- Si (space group Fd-3m), ordered alloy with C on 1 of 16 Si sites, neutral Si15C cell of symmetry F-43m, in tension along [111], other stresses relaxed: DFT (r2SCAN) distance between the Si-C neighbours that the load stretches most (at 0% tensile strain) 2.070 Å, distance between the Si-C neighbours that the load stretches most (at 1% tensile strain) 2.090 Å, distance between the Si-C neighbours that the load stretches most (at 2.5% tensile strain) 2.123 Å, distance between the Si-C neighbours that the load stretches most (at 5% tensile strain) 2.193 Å, distance between the Si-C neighbours that the load stretches most (at 7.5% tensile strain) 2.292 Å, distance between the Si-C neighbours that the load stretches most (at 8.8% tensile strain) 2.427 Å
- carborundum (space group P63mc, hexagonal), 4H phase, sheared along [-12-10] on (10-11), remaining stresses zero: DFT (r2SCAN) distance between the Si-C neighbours that the load stretches most (at 17.5% shear strain) 1.968 Å, distance between the Si-C neighbours that the load stretches most (at 21% shear strain) 1.987 Å, distance between the Si-C neighbours that the load stretches most (at 24.5% shear strain) 2.007 Å, distance between the Si-C neighbours that the load stretches most (at 28% shear strain) 2.025 Å, distance between the Si-C neighbours that the load stretches most (at 31.5% shear strain) 2.040 Å, distance between the Si-C neighbours that the load stretches most (at 35% shear strain) 2.051 Å